DFT results

crystal; space group; system; theory; result
Ge3Si; P3m1; N_{Si} (site 1 of 4), 1 in every 12 substituted; DFT (LDA); calculated HOMO-LUMO energy gap ΔE_HL 0.000 eV
In4NP3; P3m1; V_{P}^0 (site 3 of 3), 32-atom host supercell; r²SCAN-L; calculated HOMO-LUMO energy gap ΔE_HL 0.000 eV
CdSnPSb; I212121; Al_{Sn}, 1 in every 8 substituted; DFT (r2SCAN); calculated HOMO-LUMO energy gap ΔE_HL 0.000 eV
InAl3As3Sb; Amm2; Al_{As}^0 (next to 3 Al and 1 In), 32-atom host supercell; DFT (LDA); calculated HOMO-LUMO energy gap ΔE_HL 0.000 eV
CrPO4F; C2/c; -; CAM-B3LYP; "calculated HOMO-LUMO energy gap ΔE_HL 4.663 eV; largest local spin magnetic moment μ_spin 1.789 μB"
Ge3Si3C8; R3m; P substituting for Si (site 2 of 3), 16.7% P; optB88-vdW; calculated HOMO-LUMO energy gap ΔE_HL 0.000 eV
In2SnTe; I-42d; neutral In-on-Sn antisite, 32-atom cell; hybrid DFT (HSE06); "calculated HOMO-LUMO energy gap ΔE_HL 0.000 eV; largest local spin magnetic moment μ_spin 0.114 μB"
stannite Cu2ZnGeTe4; -; Sn_{Te}, 1 in every 16 substituted; DFT-PBEsol; calculated HOMO-LUMO energy gap ΔE_HL 0.000 eV
GeSi3; Cmcm; Ge_{i}^0, +2.4% biaxial strain in the (010) plane, 32-atom supercell; DFT-PBEsol; calculated HOMO-LUMO energy gap ΔE_HL 0.000 eV
gallium vanadate; Pnc2; Si_{Ga}, 25% Si-doped; hybrid DFT (HSE06); "calculated HOMO-LUMO energy gap ΔE_HL 2.480 eV; net μ_spin per cell 1 μB; largest local spin magnetic moment μ_spin 0.824 μB"
iron disilicide; Cmce; Pb_{Fe} (site 1 of 2), 1 in every 8 substituted; DFT (LDA); calculated HOMO-LUMO energy gap ΔE_HL 0.000 eV
CsZn4P3; P4/mmm; Se_{P} (8-fold site), 1 in every 12 substituted; DFT (r2SCAN); calculated HOMO-LUMO energy gap ΔE_HL 0.000 eV